Calculated properties

crystal	space group	system	functional	strain normal to the (001) plane [%]
Ga2PSb	P-4m2	+3% biaxial strain in the (001) plane	GGA-PBEsol	-2.702